First-principles data

compound; space group; case; method; calculated electronic band gap [eV]
MgCd2C3N6; C2/m; (010) surface, 5.2 Å film; HSE06@PBE; 3.42